Task: estimate the r2SCAN result for MgLi₅Se (P4/mmm, tetragonal).
Answer: max. atomic moment 0.02 Bohr magnetons, magnetization 0.02 T and Fermi-level spin polarization magnitude 48 %

Q: What does r²SCAN+U give for FeTl₃F₆ (Fm-3m, cubic)?
A: The max. atomic moment is 4.07 Bohr magnetons, the magnetization is 0.00 T and the FM stabilisation energy against the most favourable competing order is -6 meV per magnetic atom.

Task: estimate the PBEsol result for CrV₂B₆ (P6/mmm, hexagonal) (remark: the magnetic order is undecided).
Answer: max. atomic moment 0.88 Bohr magnetons, magnetization 0.00 T, Fermi-level spin polarization magnitude 0.0 % and FM stabilisation energy against the most favourable competing order -2 meV per magnetic atom

Task: estimate the r²SCAN+rVV10 result for Sr2NbO4 (I4/mmm).
Answer: max. atomic moment 0.31 Bohr magnetons, magnetization 0.00 T, Fermi-level spin polarization magnitude 0.0 % and FM stabilisation energy against the most favourable competing order -8 meV per magnetic atom